Calculated properties

tetragonal BiYZr [P4/nmm, #129] by r2SCAN+rVV10 → colour CIELAB (L*) 70, colour CIELAB (a*) -2, colour CIELAB (b*) -2, colour CIELAB (C*) 3
V2RhIr [Amm2] by r2SCAN meta-GGA → colour CIELAB (L*) 83, colour CIELAB (a*) 1, colour CIELAB (b*) 0.00, colour CIELAB (C*) 1
tetragonal AuHf2In [P4/mmm, #123] by r2SCAN meta-GGA → colour CIELAB (L*) 73, colour CIELAB (a*) 6, colour CIELAB (b*) 2, colour CIELAB (C*) 6
Sc6Ga2CO [P4/mmm] by r2SCAN meta-GGA → colour CIELAB (L*) 77, colour CIELAB (a*) -1, colour CIELAB (b*) 0.00, colour CIELAB (C*) 1
ScHfCuGa [F-43m] by r2SCAN meta-GGA → colour CIELAB (L*) 75, colour CIELAB (a*) 3, colour CIELAB (b*) 3, colour CIELAB (C*) 4
CuZnSb2 [P-3m1] by r2SCAN meta-GGA → colour CIELAB (L*) 85, colour CIELAB (a*) 4, colour CIELAB (b*) 1, colour CIELAB (C*) 4
HfTiZn4 [F-43m] by r2SCAN meta-GGA → colour CIELAB (L*) 78, colour CIELAB (a*) 3, colour CIELAB (b*) 5, colour CIELAB (C*) 6
Ca4MgIn5 [P4/mmm] by r2SCAN meta-GGA → colour CIELAB (L*) 82, colour CIELAB (a*) 9, colour CIELAB (b*) 3, colour CIELAB (C*) 9
LaAu2Zn [Pnma] by r2SCAN meta-GGA → colour CIELAB (L*) 81, colour CIELAB (a*) -2, colour CIELAB (b*) 6, colour CIELAB (C*) 6
Ni2FeS4 [Fd-3m] by r2SCAN meta-GGA → colour CIELAB (L*) 76, colour CIELAB (a*) -4, colour CIELAB (b*) 6, colour CIELAB (C*) 7
La2AuZn4Si3 [P-4m2] by r2SCAN meta-GGA → colour CIELAB (L*) 79, colour CIELAB (a*) -1, colour CIELAB (b*) 0.00, colour CIELAB (C*) 1
orthorhombic Ru6Sc5Ta [Cmmm, #65] by r2SCAN meta-GGA → colour CIELAB (L*) 74, colour CIELAB (a*) -3, colour CIELAB (b*) 1, colour CIELAB (C*) 3